Computed values

At the HSE06 level, B on N's site in α-Si3N4 (P31c) (on the 2a site with 3 Si neighbours at a mean 1.73 Å) shows a nearest-neighbour B–N distance, charge state +1 of 1.64 angstrom, a B displacement from the ideal lattice site, charge state +1 of 0.73 angstrom, a nearest-neighbour B–N distance, charge state 0 of 1.72 angstrom, a B displacement from the ideal lattice site, charge state 0 of 0.63 angstrom, a nearest-neighbour B–Si distance, charge state -1 of 1.84 angstrom and a B displacement from the ideal lattice site, charge state -1 of 0.04 angstrom.